Compound  Space group  Case  Method  Result  measured
LiIn2AsSe2  I-4m2  -  r2SCAN+rVV10  modulus of rigidity (G) 19 GPa; elastic modulus (E) 49 GPa  -
Sc4GeS2  Cmcm, orthorhombic  -  DFT-r2SCAN  compression modulus 95 GPa  -
Na6B2O7  Pc, monoclinic  -  DFT-HSE06  net spin moment 0.00 μB/atom  -
Tl2Si4O9  P63/m, hexagonal  -  DFT-r2SCAN  mean atomic volume 12.5 Å3/atom  -
InAlO3  P63mc  -  DFT-r2SCAN  theoretical energy band gap 2.96 eV  -
BeZnSiO4  R3, rhombohedral  -  DFT-HSE06  net spin moment 0.00 μB/atom  -
InW17As2  P4/mmm, tetragonal  -  DFT-r2SCAN  E_form 0.02 eV per atom  -
SnHgCu2Se2S2  C2, monoclinic  neutral selenium vacancy defect (Vac_{Se}), μ_Se at the Se-rich limit  DFT-r2SCAN  formation energy E_f 1.48 eV  -
Fe6RuRh  Pmma  (114) surface, slab: large  RPBE  RPBE-calculated nitrogen adsorption energy ΔE_N* -0.79 eV; RPBE-calculated oxygen adsorption energy ΔE_O* -0.56 eV; RPBE adsorption energy of N relative to that of O -0.22 eV  -
Ra(NO3)2  P-1  -  r2SCAN+rVV10  E_form -1.19 eV per atom  -
Mo7WY8O24  P1, triclinic  neutral molybdenum vacancy defect (Vac_{Mo})  r2SCAN+U  change in total cell magnetization due to one vacancy 0.00 μ_B  -
Ga4CoK (001)  Pmma, orthorhombic  non-spin-polarized  r2SCAN+rVV10  workfunction 1.83 eV  -
Pt2ReTa4  P4/nmm, tetragonal  -  DFT-r2SCAN  mean atomic volume 16.8 Å3/atom  -
Co8La3K2Ge8  I4/mmm, tetragonal  -  r2SCAN+rVV10  mean atomic volume 18.6 Å3/atom  -
half-Heusler SnInLi (310)  F-43m, cubic  -  DFT-r2SCAN  workfunction 4.05 eV  -
Ba31CaTi7SiN32  P1  -  r2SCANh  theoretical energy band gap 1.66 eV  -
TiCr2O8  P-3m1, trigonal  -  r2SCAN+rVV10  net spin moment 0.00 μB/atom  -
AlCdNaP2 (001)  P2/m, monoclinic  -  DFT-r2SCAN  IP 2.45 eV  -
ZnTa3Si5  C2, monoclinic  -  DFT (LDA)  net spin moment 0.00 μB/atom  -
GaNa3P2  Ibam, orthorhombic  -  GW (G0W0 from r2SCAN)  theoretical energy band gap 2.18 eV  -
GaInSeS2  P-3m1, trigonal  -  r2SCAN+rVV10  mean atomic volume 23.6 Å3/atom  -
SrO2  C2/c, monoclinic  -  DFT-r2SCAN  density 4.42 g/cm³; cohesive energy 4.58 eV per atom  SrO2 (tetragonal, I4/mmm): density = 4.71 g/cm³ (X-ray density)
Be2RuH6  R-3, rhombohedral  -  DFT-r2SCAN  net spin moment 0.00 μB/atom  -
TlGeCl3  P212121, orthorhombic  -  DFT-HSE06  hole Fermi surface complexity factor (HSE06) 1.7; hole mass mh along the lowest-mass direction with the HSE06 hybrid functional 0.49 m_e; largest principal hole effective mass (HSE06) 4.81 m_e; minimum vertical separation between the two highest valence bands near the VBM (HSE06) 0.38 eV; assured hole complexity factor calculated with the HSE06 hybrid functional 1.7; assured hole density-of-states effective mass (HSE06) 1.49 m_e  -